[r2SCAN+rVV10] HfO2 in the centrosymmetric, antipolar orthorhombic Pbca structure, epitaxially strained to the (001) plane of the polar phase at +1% biaxial strain, in its own lowest-energy orientation: effective coordination number of Hf = 6.9, mean bond length of Hf = 2.141 Å, effective coordination number of O = 3.5, mean bond length of O = 2.138 Å